At the r²SCAN on HSE06 geometries level, interstitial Nb in diamond cubic Si in Fd-3m (charge +1, spin 1, about C3v symmetry, nucleus: Si with 4 Si at 2.35 to 2.44 Å and 1 Nb at 2.75 Å, 2.75 Å from the atom with the most spin, mean of 3 alike) (remark: sensitive to the k-mesh) shows a net unpaired spin inside the atomic Voronoi polyhedron of 0.120 electrons.
At the PBEsol on HSE06 geometries level, Cl_C in 4H-SiC in P6_3mc (4H polytype, charge +2, spin 1/2, on the hexagonal site of C, about Cs symmetry, nucleus: Si with 4 C at 1.87 to 1.90 Å, 3.15 Å from the atom with the most spin, mean of 2 alike) shows a net unpaired spin inside the atomic Voronoi polyhedron of 0.015 electrons.